Calculated properties

At the rev-vdW-DF2 level, outward diffusion of F at the Ir(111) surface (the most weakly bound atom of an adsorbed layer of 10.3 F atoms/nm² (6 per cell), with the others left on the surface, from its most stable site 2.15 to 4.3 Å deep to that on the surface) (remark: not checked against measurements; the saddle leads to a state with a displaced host atom; not the effective barrier, as the route passes a lower minimum that would trap the atom) shows a transition-state energy relative to the initial state, excluding zero-point energy of 0.02 eV.

At the rev-vdW-DF2 level, inward diffusion of N at the Si-terminated C54-TiSi2(111) surface (axes a < b < c, the most weakly bound atom of an adsorbed layer of 4.4 N atoms/nm² (3 per cell), with the others left on the surface, from its most stable site up to 2.15 Å deep to that 2.15 to 4.3 Å deep) (remark: not checked against measurements; the clean surface is partly reconstructed; a lower route may have been missed; not the effective barrier, as the route passes a lower minimum that would trap the atom) shows a transition-state energy relative to the initial state, excluding zero-point energy of 1.33 eV.

At the rev-vdW-DF2 level, outward diffusion of P at the Sc-terminated ScSi(010) surface (axes c < a < b, 1.7 P atoms/nm², from its most stable site 2.15 to 4.3 Å deep to that on the surface) (remark: not checked against measurements; run without spin, though it may be magnetic; the saddle leads to a state with a displaced host atom; not the effective barrier, as the route passes a lower minimum that would trap the atom) shows a transition-state energy relative to the initial state, excluding zero-point energy of 0.88 eV.

At the r2SCAN+rVV10 on rescaled rev-vdW-DF2 geometries level, inward transport of atomic nitrogen at the silicon-terminated (112) facet of MoSi₂ in its tetragonal form (the most weakly bound atom of an adsorbed layer of 4.8 N atoms/nm² (4 per cell), with the others left on the surface, from its most stable site up to 2.15 Å deep to that 2.15 to 4.3 Å deep) (remark: not checked against measurements; not the effective barrier, as the route passes a lower minimum that would trap the atom) shows a transition-state energy relative to the initial state, excluding zero-point energy of 1.92 eV.